[GGA-PBE] AuCuIn (Cmcm), -1% biaxial strain in the (001) plane: volume = 17.5 Å³/atom